the study of adsorption in HSE06 (starting from r2SCAN+rVV10's structures) gives the (010) surface plane of monoclinic ordered GeTe0.75Se0.25 (space group P2/c, #13) (remark: at this coverage) an Ead of S using HSE06 of 0.65 eV and an oxygen adsorption energy minus sulfur adsorption energy with the HSE06 hybrid functional of 0.92 eV.